Simulation summary

When rhombohedral RbBiO3 in R-3 is calculated with DFT-HSE06, the theoretical minimum direct band gap is 2.68 eV, the theoretical Eg^SOC is 2.57 eV and the theoretical lowest direct bandgap including spin-orbit interaction is 2.69 eV.